Calculated properties

- orthorhombic SrPbO3 [Pnma], (121) surface: r2SCAN+rVV10 γ_surf 1.19 J m-2
- ordered Cd0.5Zn0.5Te0.75Se0.25 [Cmm2]: HSE computed bandgap 1.57 eV